When the reaction Rh(CH2CHCHCH2)(Cp)* + O* → Rh(CH2CHCHCH2)* + cyclo[CH(O)CHCHCHCH]* on Rh(111) is calculated with r²SCAN+rVV10//rev-vdW-DF2 (remark: this method puts whole depositions too far uphill; the slab's lower magnetic state isn't used), the reaction energy (each species adsorbed separately) is 0.41 eV.

We ran r²SCAN-D4//ωB97X-D3(BJ) on the unimolecular gas-phase decomposition of HfCl3(OH) to HfCl3 + OH (remark: not checked against measurements) and found that its bond dissociation energy at 0 K is 5.67 eV.

When an isolated pair of neutral Ga and Ta atoms (lowest electronic state found, classical scattering by the repulsive part of the potential, Ga striking Ta at rest, by laboratory energy) is calculated with scalar-relativistic r²SCAN (remark: not checked against measurements), the nuclear stopping cross section (at 139 eV) is 248 eV Å², the nuclear stopping cross section (at 416 eV) is 476 eV Å², the nuclear stopping cross section (at 1385 eV) is 906 eV Å² and the nuclear stopping cross section (at 4156 eV) is 1530 eV Å².

When N(CH3)2 adsorbed on Si-terminated tetragonal MoSi2(112) precovered with 1.6 N(CH3)2 per nm² (slab cell with a surface area of 1.24 nm²) is calculated with r²SCAN+rVV10//rev-vdW-DF2 (remark: the same calculation in rev-vdW-DF2 missed its lab check on clean surfaces), the formation energy (against CH4(g), NH3(g) and H2(g)) is 0.96 eV and the change in adsorption energy from the clean surface (positive if weaker) is 0.17 eV.